{"formula": "Cu1 O3 V1", "sg": "No. 63", "xc": "HISS", "remark": "doubtful", "computed energy band gap [eV]": 2.03}